Simulation summary

| Formula | System | Theory | Remark | one-sigma scatter of initial-state 1s BE shifts among Ga atoms [eV] | Minimum minus mean Ga 1s binding energy in the initial-state approximation [eV] | Maximum initial-state Ga 1s CLS (site BE minus the atoms' mean BE) [eV] |
|---|---|---|---|---|---|---|
| amorphous InGaZnO_x (In/Ga/Zn molar ratio 2/1/3) | 12 Ga atoms, defect-free, melt-quenched sample 5 | r2SCAN meta-GGA | not checked against measurements; a learned potential made the glass | 0.18 | -0.33 | 0.20 |